Computed values

Q: What does r²SCAN with spin–orbit coupling give for cubic Hf3N4 (I-43d)?
A: The valence-band split-off energy is 0.24 eV, the magnitude of the valence-band spin splitting is 0.00 meV and the conduction-band spin splitting Δ_c is 6 meV.

Q: What does r2SCAN give for LaCl2F (C2/c)?
A: The m*_DOS (electrons) is 22 mₑ, the N_c at room temperature is 2.6e+21 per cm³, the energy offset of the second conduction band from the first is 0.00 eV, the hole effective mass is 2.7 mₑ, the valence band DOS mass is 6.9 mₑ and the N_v at room temperature is 4.5e+20 per cm³.

Task: estimate the r2SCAN result for VIrZn2 (F-43m).
Answer: band gap pressure coefficient -2.1 meV/GPa, computed volumetric deformation potential of the energy gap 0.43 eV, computed derivative of the smallest direct gap with respect to ln V -1.06 eV and K 200 GPa

Q: What does r2SCAN give for CaSiF6 (R-3)?
A: The electron effective mass m* is 0.60 mₑ.

Task: estimate the r2SCAN result for Li4BeN2 (R-3m).
Answer: valence-band separation E_v1 − E_v2 0.00 eV

Q: What does r2SCAN give for LuPaO4 (P4/mmm)?
A: The shortest Pa–O bond length is 2.29 Å and the shortest Lu–O bond length is 2.32 Å.

Q: What does r²SCAN+rVV10 give for CsKPdCl6 (P312)?
A: The electron effective mass m* is 11.00 mₑ.

Task: estimate the r2SCAN result for Yb2Cu2Al (Immm).
Answer: per-atom electron population of the occupied Al(3p) states 2.5 and DOS-weighted average of E − E_F over occupied Al 3p states -2.26 eV

Task: estimate the r2SCAN result for Mg6Pd5As (Immm).
Answer: mean Mg Bader volume 5.6 Å³, mean Pd Bader volume 26.4 Å³ and mean As Bader volume 28.4 Å³

Q: What does HSE06 give for Zr2Ni3Sn2 (R3m)?
A: The computed band gap is 0.00 eV.

Task: estimate the r2SCAN result for Ti2CoPt (P4/mmm).
Answer: volume 14.4 A^3/atom

Q: What does r2SCAN give for CaMn2Si2 (I4/mmm)?
A: The partial DOS of Ca 3d states at E_F per eV and Ca atom is 0.15, the partial DOS of Mn 3d states at E_F per eV and Mn atom is 0.51 and the partial DOS of Si 3p states at E_F per eV and Si atom is 0.15.

Q: What does r2SCAN give for LuNiBC (P4/nmm)?
A: The imaginary part of the dielectric constant due to interband transitions at 0.5 eV is 14, the imaginary part of the dielectric constant due to interband transitions at 0.75 eV is 22, the imaginary part of the dielectric constant due to interband transitions at 1 eV is 20, the imaginary part of the dielectric constant due to interband transitions at 1.25 eV is 23, the imaginary part of the dielectric constant due to interband transitions at 1.5 eV is 23 and the imaginary part of the dielectric constant due to interband transitions at 2 eV is 21.

Task: estimate the r²SCAN+rVV10 shifted to the HSE06 gap result for C8H8N6O3 (P-1).
Answer: static refractive index n(0) 1.85, ε_∞ 3.41, 589 nm refractive index 1.93, long-wavelength refractive-index anisotropy 0.623, 589 nm birefringence 0.756 and Abbe value 13

Q: What does r2SCAN give for Sm3SbO3 (C2/m)?
A: The bulk modulus is 101 GPa.

Q: What does r2SCAN give for BaRu2In9 (P6/mmm)?
A: The computed band gap is 0.00 eV.

Q: What does r²SCAN+rVV10 give for Ba2CdUS5 (Cmc2_1)?
A: The a-axis electron effective mass is 3.6 mₑ, the b-axis electron effective mass is 27 mₑ and the electron mass parallel to the c-axis is 29 mₑ.

Task: estimate the r2SCAN result for K3PaSi2O8 (P-3m1).
Answer: valence-band separation E_v1 − E_v2 0.00 eV

Task: estimate the r2SCAN result for FeCoB (Fmmm) (remark: metallic, and in good metals electrons carry most of the heat).
Answer: carrier thermal conductivity LσT at room temperature calculated with PBEsol 46 W m-1 K-1, bulk modulus divided by modulus of rigidity 1.78, longitudinal sound velocity 7.65 km s⁻¹, shear wave velocity 4.34 km s⁻¹, average sound velocity 4.82 km s⁻¹, Θ_D 694 K and κ_ph,min 2.1 W m-1 K-1

Q: What does r2SCAN give for Y2Rh3Ir3B4 (P2/m)?
A: The volume is 13.2 A^3/atom.

Q: What does r²SCAN+U shifted to the HSE06 gap give for CsVMoF6 (Imma)?
A: The static refractive index n(0) is 1.55, the ε_∞ is 2.40, the 589 nm refractive index is 1.57, the long-wavelength refractive-index anisotropy is 0.021, the 589 nm birefringence is 0.030 and the photon energy hν at the 1 per micron onset of direct absorption is 2.82 eV.

Task: estimate the r²SCAN+rVV10 result for BiGaTe2 (R-3m).
Answer: m*_DOS (electrons) 0.80 mₑ, N_c at room temperature 1.8e+19 per cm³, energy offset of the second conduction band from the first 0.00 eV, hole effective mass 0.056 mₑ, valence band DOS mass 0.26 mₑ and N_v at room temperature 3.3e+18 per cm³

Q: What does r²SCAN with spin–orbit coupling give for NiPS (Pbcn)?
A: The magnitude of the valence-band spin splitting is 0.00 meV, the spin-splitting coefficient α_VB is 0.00 eV Å, the conduction-band spin splitting Δ_c is 0.00 meV and the coefficient α of the linear-in-k spin splitting in the conduction band is 0.00 eV Å.

Task: estimate the r2SCAN result for Zr2Co2Ir (Immm).
Answer: bulk modulus 182 GPa